Simulation summary

| Crystal | Symmetry | System | Functional | Remark | Result |
|---|---|---|---|---|---|
| Ta4Pt4Si3Ge | #6 | - | HSE06 | - | E_form -0.79 eV/atom |
| PoSe3 | #229 | In at the Po position, on 1 of 16 sublattice sites | r²SCAN | doubtful: the k-mesh, or the interpolation on it, may be too coarse | mean density of states in a window of roughly ±0.4 eV centred on EF 0.438 states/eV per atom |
| ZrAuCu (100) | #107 | 3.4 Å slab | r²SCAN | - | work function Φ 3.71 eV |
| Y6BiO12 | #148 | N at the O position (4-fold site), 4.17% N substitution | PBEsol | - | mean density of states in a window of roughly ±0.4 eV centred on EF 0.084 states/eV per atom |